When ZnCO3·5H2O (P-1) is calculated with HSE06, the calculated energy gap is 6.19 eV.
When Cu$_2$Ga (P2$_1$/m) (NSP calculation) is calculated with r2SCAN, the calculated energy gap is 0.00 eV.
When Zr$_4$PtB$_6$ (Cmmm) is calculated with r2SCAN, the calculated energy gap is 0.00 eV.
We ran r2SCAN on TaMoMn4Al2 (P4/mmm) and found that its calculated energy gap is 0.00 eV.
When AlPO$_4$ (I$\bar{4}$3m) is calculated with DD-RSH-CAM, the calculated energy gap is 11.68 eV. Experimentally, AlPO4 (phase not stated) has an optical gap of 8.1 eV.
We ran r2SCAN on YFeScCrN$_4$ (C2/m) and found that its calculated energy gap is 0.73 eV.
We ran r²SCAN+U on Ba$_5$Mn$_3$Os$_2$O$_{15}$ (R$\bar{3}$m) and found that its calculated energy gap is 0.00 eV.
We ran r²SCAN+rVV10 on TbInSiO$_5$ (P2$_1$/c) (remark: 4f levels left out) and found that its calculated energy gap is 3.61 eV.